a-Si₃N₄ (4.3 F nm⁻², 4.3 NH nm⁻²), etch step (*N)SiF3 + F2(g) → *NF + SiF4(g) (F2 breaking the last Si-N back bond; once the site has reacted with 2 HF), at the Si that starts bonded to F at 1.57, F at 1.58, F at 1.58 and N at 1.67 Å, whose 1.67 Å bond breaks, 1.16 nm² cell
functional: r²SCAN+rVV10
remark: its edge-sharing tetrahedra may be unusually reactive; one patch of a glass that a learned potential made; one site of one small amorphous model; the surface is metastable, as it has a lower form
bond length d_N–F in the product for the bond formed in the reaction: 1.46 Å